First-principles data

amorphous Si40O70 cell representing SiOₓ at x = 1.75, reaction Si-Si + HF → Si-F + H-Si of one molecule with one Si-Si bond, at one representative 2.32 Å bond, attacked Si coordinated to 3 O and 1 Si, leaving Si coordinated to 3 O and 1 Si at 104°, 114° and 115° to that bond | r²SCAN+rVV10 (remark: this method missed its lab check on reaction energies; the glass is a bond-switching model) | ΔE_rxn (vs. free molecule + empty glass, negative = favourable): -0.95 eV
step Al(C2H5)3I* + Cu* → Al(C2H5)2I* + Cu(C2H5)* on the Al-terminated (001) facet of the θ phase of CuAl2 | r²SCAN+rVV10//rev-vdW-DF2 (remark: this method puts whole depositions too far uphill; the surface itself rearranges) | reaction energy E_rxn, non-interacting separate adsorbates: -0.28 eV
amorphous SiO2 with 4.1 OH/nm², reaction OH* + BuSH → SBu* + H2O (BuSH = butanethiol), A = 1.45 nm² per cell | ωB97M-V//r²SCAN+rVV10 (remark: not checked against measurements; one patch of a glass that a learned potential made; the slab has a lower form) | ΔE_rxn (separated reactants → adsorbed products): 0.11 eV | overall reaction energy, separated reactants to separated products: 0.28 eV | desorption energy E_des of the gas-phase product: 0.17 eV
CH3CH(CH3)NC(CH2)NCH(CH3)CH3(ads) → CH3CH(CH3)NCCH2(ads) + CH3CH(CH3)N(ads) on NiSi2(111) with Si termination | rev-vdW-DF2 (remark: not checked against measurements) | reaction energy E_rxn, non-interacting separate adsorbates: 0.47 eV
amorphous HfO2 with 6.7 OH/nm², reaction O-H* + Ru(EtCp)2 → O-Ru(EtCp)* + EtCpH (Ru(EtCp)2 = bis(ethylcyclopentadienyl)ruthenium) at a full inhibitor layer of bis(dimethylamino)dimethylsilane (bound by SiMe2(NMe2)2 + H* → SiC4H12N* + C2H7N; 1.7 per nm²), A = 1.19 nm² per cell | rev-vdW-DF2//r²SCAN+rVV10 (remark: not checked against measurements; a surface atom is drawn up, over an unknown barrier; one patch of a glass that a learned potential made) | ΔE_rxn (separated reactants → adsorbed products): 2.42 eV
reaction Rh(cyclo[CCH2CH2CHCHCH2CH2CH])(EtCp)* → Rh(EtCp)* + cyclo[CCH2CH2CHCHCH2CH2CH]* on Rh(211) | optB88-vdW//rev-vdW-DF2 (remark: this method puts whole depositions too far uphill) | reaction energy E_rxn, non-interacting separate adsorbates: -1.32 eV
*SiClN(C(CH3)(NCH3))(CH3) → *Me-amd + *SiCl on NiSi(111) (Ni/Si-term.), Me-amd: N,N'-dimethylacetamidinate | RPBE//rev-vdW-DF2 (remark: not checked against measurements) | reaction energy E_rxn, non-interacting separate adsorbates: -1.16 eV
NH2N* → NHN* + H* on Ru(0001) | r²SCAN+rVV10//rev-vdW-DF2 (remark: not checked against measurements) | reaction energy E_rxn, non-interacting separate adsorbates: -0.02 eV
AlN(10-10) slab whose top Al atoms each carry one NH2 and whose top N atoms each carry one H, reaction N-AlMe(OiPr)* + NH2 → N-Al(OiPr)(CH2)* + NH3 (hydrogen abstraction by a radical; following N-H* + AlMe2(OiPr) → N-AlMe(OiPr)* + CH4; the grafted Al is bonded to one N and one NH2 of the surface), in-plane supercell area of 0.93 nm² | rev-vdW-DF2//r²SCAN+rVV10 (remark: not checked against measurements) | overall reaction energy ΔE (isolated reactants → isolated products): -0.51 eV | net energy change for adsorption plus surface reaction, starting from separated reactants and excluding product desorption: -0.74 eV | desorption energy of the gaseous byproduct: 0.23 eV
otherwise H-saturated Si(001)(2×1) containing rebonded SB steps, reaction Br* + H* → HBr(g) (recombinative desorption) at the two atoms of the upper terrace's last dimer (Ge-Br and Ge-H), A = 4.73 nm² per surface cell | HSE06-D3(BJ)//r²SCAN+rVV10 with a CCSD(T) cluster correction (remark: not checked against measurements) | reaction energy to the separated products: 2.29 eV | reaction energy to the adsorbed products, before desorption: 2.01 eV | desorption energy E_des (gaseous product): 0.28 eV
hydroxylated m-ZrO2(-111) with 4.5 bridging OH/nm², reaction Hf(NMe2)4 → Hf(NMe2)3* + NMe2* (Hf(NMe2)4 = tetrakis(dimethylamido)hafnium), A = 1.33 nm² per cell | r²SCAN+rVV10 (remark: not checked against measurements) | ΔE_rxn (separated reactants → adsorbed products): -2.51 eV
Sb-substituted, otherwise H-terminated Si(001)-2×1 (a single Sb, paired with the first atom in its dimer), reaction Cl* + H* → HCl(g) (recombinative desorption) at neighbouring atoms of two dimers in one row (Si-Cl and Si-H), Sb not H-terminated, 2.36 nm² slab cell | rev-vdW-DF2//r²SCAN+rVV10 (remark: not checked against measurements) | reaction energy to the separated products: 3.12 eV
OSG (SiCOH) with two methyl groups per three Si atoms (modeled as Si27C18O45H54), reaction Si-CH3 + H2S → Si-SH + CH4 of one molecule with one Si-CH3 bond, one bond chosen as representative, 1.83 Å long, coordination 3 O + 1 C at the attacked Si and 3 H + 1 Si at the leaving C, angles to the bond at that C 109°, 110°, 113° | r²SCAN+rVV10 (remark: this method missed its lab check on reaction energies; the glass is a bond-switching model) | energy change on reaction (starting from the free gas and the empty glass, by-product lost to the gas phase, negative if energetically favoured): -0.67 eV
Ir(111) surface reaction AlH(N(CH3)3) → AlH + N(CH3)3 (all species adsorbed) | rev-vdW-DF2 (remark: this method puts whole depositions too far uphill; a bond is so stretched that an adsorbate may be little more than its pieces) | reaction energy E_rxn, non-interacting separate adsorbates: 0.46 eV
scission of surface-bound W(CO)5 into surface-bound W(CO)4 and CO on W(110) | optB88-vdW//rev-vdW-DF2 (remark: this method puts whole depositions too far uphill) | reaction energy E_rxn, non-interacting separate adsorbates: -0.01 eV
decomposition of surface-bound BH3 to surface-bound BH2 and H on Mo(110) with 1.7 coadsorbed (CH3)3CN per nm², in-plane cell area 1.75 nm² | RPBE//rev-vdW-DF2 (remark: not checked against measurements) | reaction energy E_rxn, non-interacting separate adsorbates: -0.29 eV
the reaction SiHCl3* → SiHCl2* + Cl* on Si-terminated PtSi(011) (axes b < a < c) | optB88-vdW//rev-vdW-DF2 (remark: not checked against measurements) | reaction energy E_rxn, non-interacting separate adsorbates: -1.32 eV
bare β-Si3N4(0001), etch step *Si + *NH2 + HF(g) → *Si-F + NH3(g) (HF turning NH2 into NH3; once the site has reacted with 2 HF), 1.50 nm² cell | r²SCAN+rVV10 (remark: not checked against measurements; other bonds change too; the surface is metastable, as it has a lower form) | overall reaction energy (isolated reactants to isolated products): -0.39 eV
Al0.25Ga0.75N(0001) with H background coverage around the reaction site, reaction Mg(C5H5)2(g) + NH2* → NH(MgC5H5)* + C5H6(g) (exchange with a surface group; the two bonds swap partners) at a surface Ga atom, 3/4 ML H, with an H-terminated Ga neighbour, 1.04 nm² supercell | HSE06-D3(BJ)//r²SCAN+rVV10 (remark: not checked against measurements; one random arrangement of the alloy; the surface rearranged as it relaxed) | reaction energy ΔE, separated reactants → separated products: 0.03 eV | E_rxn with the gaseous product still adsorbed, relative to the separated reactants: -0.58 eV | desorption energy E_des (gaseous product): 0.62 eV
decomposition CH3Br* → CH3* + Br* over Al-terminated γ-TiAl(110) | RPBE//rev-vdW-DF2 (remark: not checked against measurements) | reaction energy E_rxn, non-interacting separate adsorbates: -1.18 eV
*Ti(CH3)Cl → *Ti(CH3) + *Cl on the N/Ti-terminated TiN(100) facet | rev-vdW-DF2 (remark: this method puts whole depositions too far uphill) | reaction energy E_rxn, non-interacting separate adsorbates: 1.56 eV
formation of Mo(NH)F2* and HF* from Mo(HF)(NH)F2* on the Mo/N-terminated (001) facet of β-phase Mo2N | rev-vdW-DF2 (remark: this method puts whole depositions too far uphill) | reaction energy E_rxn, non-interacting separate adsorbates: -0.42 eV
hydrogenated amorphous carbon (a-C:H, 36 at.% H, C96H54 cell), reaction C=C + H2O → C(OH)-CH of one molecule with one C=C bond, at one 1.34 Å bond picked for a low transition state, with the attacked C bonded to 3 C, and the double bond's other C to 1 H and 2 C at angles of 116° and 128° to the bond | rev-vdW-DF2 on r²SCAN+rVV10 geometries (remark: the same calculation in r2SCAN+rVV10 missed its lab check on reaction energies; the glass is a bond-switching model) | ΔE_rxn (vs. free molecule + empty glass, negative = favourable): -0.46 eV
scission of CCN* into C2* and N* on the (100) face of the δ phase of Ni2Si terminated by Ni (axes b < a < c) | RPBE//rev-vdW-DF2 (remark: not checked against measurements) | reaction energy E_rxn, non-interacting separate adsorbates: 0.39 eV
conversion of adsorbed Pt(CH3)2 and adsorbed hydrogen into adsorbed Pt(CH3) and adsorbed CH4 on Pt(111) | optB88-vdW//rev-vdW-DF2 (remark: this method puts whole depositions too far uphill) | reaction energy E_rxn, non-interacting separate adsorbates: 0.01 eV
SiN:H (Si-rich, amorphous, H content 13 at.%, model Si52N56H16), reaction Si-Si + HF → Si-F + H-Si of one molecule with one Si-Si bond, at one 2.56 Å bond picked for a low transition state, with the attacked Si bonded to 1 H, 2 N and 1 Si, and the leaving Si to 1 N and 3 Si at angles of 89°, 118° and 126° to the bond | rev-vdW-DF2 on r²SCAN+rVV10 geometries (remark: the same calculation in r2SCAN+rVV10 missed its lab check on reaction energies; the glass is a bond-switching model) | ΔE_rxn (vs. free molecule + empty glass, negative = favourable): -0.80 eV
Si(100)-(2×1), with one Cl on each dimer atom, etch step (*Si)SiCl3 → *SiCl + SiCl2(g) (SiCl2 leaving; once the site has reacted with 2 Cl2; Ge in place of one of the site's Si neighbours), 1.18 nm² cell | r²SCAN+rVV10 (remark: this method missed its lab check on desorption; includes the strain of a crowded layer) | reaction energy to the separated products: 0.93 eV | desorption energy of the product molecule: 0.24 eV
the reaction SiHI2* → SiHI* + I* on Si-terminated NbSi2(10-12) | optB88-vdW//rev-vdW-DF2 (remark: not checked against measurements) | reaction energy E_rxn, non-interacting separate adsorbates: -0.69 eV
CF3C(O)2CHC(O)CF2O* → CF2C(O)CHC(CF3)(O)O* + O* on Cu(111) | r²SCAN+rVV10//rev-vdW-DF2 (remark: not checked against measurements) | reaction energy E_rxn, non-interacting separate adsorbates: 1.13 eV
dissociation of adsorbed SiI2 into adsorbed SiI and adsorbed I on the Si-terminated (021) surface of C49-TiSi2 (indexed with a < c < b) | rev-vdW-DF2 (remark: not checked against measurements; an adsorbate has partly split) | reaction energy E_rxn, non-interacting separate adsorbates: -0.86 eV
*SiHI → *SiH + *I on the Co/Si-terminated CoSi(100) facet | RPBE//rev-vdW-DF2 (remark: not checked against measurements; a bond is so stretched that an adsorbate may be little more than its pieces) | reaction energy E_rxn, non-interacting separate adsorbates: 0.13 eV
bond scission in CCHCHCHC* to give CHCHCHC* and a carbon adatom on the Ru/Si-terminated (110) facet of RuSi in its CsCl-type phase | r²SCAN+rVV10//rev-vdW-DF2 (remark: not checked against measurements) | reaction energy E_rxn, non-interacting separate adsorbates: 0.60 eV